Simulation summary

Zr₅Sn₃S (P6₃/mcm, hexagonal), crystal structure from r2SCAN by HSE06 + Boltzmann transport with a constant relaxation time (remark: the same calculation in r2SCAN missed its lab check on Hall coefficients for a constant mean free path; a component's sign depends on the scattering that is assumed; so anisotropic that a polycrystal's value can lie far from the mean) => ordinary low-field Hall coefficient RH for B ∥ a at 295 K (negative for electrons) 6.64 ×10⁻¹⁰ m³/C, low-field ordinary Hall coeff. (295 K, B ∥ c, n-type negative) 2.90 ×10⁻¹⁰ m³/C, ordinary ⟨RH⟩ (295 K, B → 0, orientation average) 5.39 ×10⁻¹⁰ m³/C
the gas-phase dissociative ionization e⁻ + VBr2 → VBr⁺ + Br + 2 e⁻ by B2GP-PLYP-D3(BJ)//ωB97X-D3(BJ) (remark: not checked against measurements) => 0 K thermochemical threshold energy 11.46 eV
gaseous Mo(NtBu)H, name: (tert-butylimido)hydridomolybdenum by B2GP-PLYP-D3(BJ)//ωB97X-D3(BJ) (remark: not checked against measurements; spin-contaminated) => vertical ionization energy 7.56 eV, adiabatic IE 6.44 eV, vertical electron affinity 0.70 eV
amorphous ternary oxide containing indium and zinc in a mole ratio of 1 to 3, Zn atom (bonded to 4 O; 2.53 Å from the defect) at interstitial H (charge +1; as a hydroxyl; nearest metals Zn at 2.5 Å, Zn at 2.5 Å, Zn at 2.6 Å, Zn at 2.6 Å and Zn at 2.6 Å) by LAK on r2SCAN geometries (remark: such values missed their lab check; a learned potential made the glass; includes a lasting rearrangement of the glass) => zinc-67 quadrupolar coupling C_Q 9.3 MHz
gas-phase dissociation CuH(hfac) → CuH + hfac, hfac: hexafluoroacetylacetonato by ωB97M-V//ωB97X-D3(BJ) (remark: not checked against measurements) => bond dissociation energy D_0 2.73 eV
dissociation of an isolated NH₂F molecule into NHF and H⁻ upon capture of a free electron by ωB97M-V//ωB97X-D3(BJ) (remark: not checked against measurements) => 0 K thermochemical threshold energy 3.05 eV
(0001)-oriented wurtzite-type Al₀.₆₇Sc₀.₃₃N between B-terminated ZrB₂(0001) electrodes at zero bias, single-domain ordered alloy film of 8 cation planes, less abundant cation in zigzag chains, atomically sharp contacts to AlB₂-type ZrB₂ strained to the film by self-consistent HSE06 on r2SCAN+rVV10 geometries (remark: the same calculation in HSE06 missed its lab check; a hybrid is unreliable in the metal) => electron barrier Φe at the interface with negative bound polarization charge 1.64 eV, conduction-band offset from the electrode Fermi level (P toward the interface) 2.76 eV, Φp (P pointing away from the interface) 2.79 eV, hole barrier height for polarization directed toward the interface 1.66 eV
gaseous OsOCl, name: chlorooxoosmium by ωB97M-V//ωB97X-D3(BJ) => electronic spin-state splitting E_quartet − E_doublet 0.37 eV